Computed values

Compound	Case	Method	Remark	C 1s BE (vs. E_vac of the adsorbate-free surface, one-point calibration to experiment) [eV]
am-Al2O3 with a surface OH concentration of 7.2 per nm²	C atom (in a molecule with no bond to the surface; bonded to 2 C and F; one of 2 alike) of intact adsorbed hexafluorobutadiene, adsorption density 0.90 nm⁻²	r2SCAN ΔSCF on r2SCAN+rVV10 geometries	its lab check passed, but had no case like this; one small patch, and a learned potential made the glass; the surface is metastable, as it has a lower form	292.76